First-principles data

## β-Si3N4(0001) with 6.0 NH2/nm² and 6.0 NH/nm², then 2.7 HCl/nm² added, one impact of a neutral 25 eV Ar atom, incident along the normal, on a line that passes 1.67 Å from Cl 1.9 Å above the top and 1.51 Å from H 0.5 Å above the top, slab at 0 K
r2SCAN molecular dynamics results
remark: one trajectory, not a mean
end-of-run kinetic energy of the non-escaping atoms at t = 366 fs: 4.49 eV
ΔE_pot at end of run (366 fs): 4.92 eV
E_diss (damping into the surrounding solid, end of the 366 fs run): 10.27 eV

## monolayer of WSe2, one impact of a neutral 5 eV H atom, incident along the normal, aimed at a point 0.1 Å from the highest W atom, on a line that passes 1.84 Å from Se at the top and 1.87 Å from Se at the top, slab at 0 K
r2SCAN molecular dynamics results
remark: the error in the total energy is over a tenth of the energy lost; one trajectory, not a mean
end-of-run kinetic energy of the non-escaping atoms at t = 88 fs: 0.09 eV
ΔE_pot at end of run (88 fs): 0.06 eV
E_diss (damping into the surrounding solid, end of the 88 fs run): 0.00 eV

## initially bare Cu(111), after adding 9.1 Cl per nm², one impact of a neutral 15 eV Ar atom, incident along the normal, aimed at a point 0.1 Å from the highest atom, which is Cl, on a line that passes 0.11 Å from Cl 1.6 Å above the top and 1.10 Å from Cu 0.4 Å below the top, slab at 0 K
r2SCAN molecular dynamics results
remark: the adsorbed layer starts crowded, so much of this may come from its strain's release; one trajectory, not a mean
end-of-run kinetic energy of the non-escaping atoms at t = 543 fs: 3.10 eV
ΔE_pot at end of run (543 fs): 3.46 eV
E_diss (damping into the surrounding solid, end of the 543 fs run): 7.65 eV

## α-cristobalite SiO2(101) with 4.9 OCH3 per nm², one impact of a neutral 25 eV Ar atom, incident along the normal, on a line that passes 2.00 Å from H 1.9 Å above the top and 1.51 Å from H 0.6 Å above the top, slab at 0 K
r2SCAN molecular dynamics results
remark: the total energy wasn't well conserved; one trajectory, not a mean
end-of-run kinetic energy of the non-escaping atoms at t = 312 fs: 4.95 eV
ΔE_pot at end of run (312 fs): 4.97 eV
E_diss (damping into the surrounding solid, end of the 312 fs run): 15.79 eV